First-principles data

r2SCAN+rVV10 predicts that Sc2S2BrI in Pmm2 (remark: doubtful) has an electron effective mass m* of 1.76 m_e. GGA-PBEsol gives CsRbCd2P2 in P-3m1 an electron effective mass m* of 0.04 m_e. GGA-PBEsol gives Sr6AsPSb2 in Pmm2 an electron effective mass m* of 0.42 m_e. GGA-PBEsol predicts that FrNaS in Cmcm has an electron effective mass m* of 0.23 m_e. MS0 predicts that Sc3InGaN5 in Imm2 has an electron effective mass m* of 0.36 m_e. GGA-PBEsol gives K4Pt2TeSe3 in Cm (remark: doubtful) an electron effective mass m* of 0.45 m_e. rev-vdW-DF2 gives Sn3SiAs4S4 in P1 an electron effective mass m* of 0.41 m_e. rev-vdW-DF2 predicts that BaSn5Te6 in C2/m (remark: doubtful) has an electron effective mass m* of 0.13 m_e.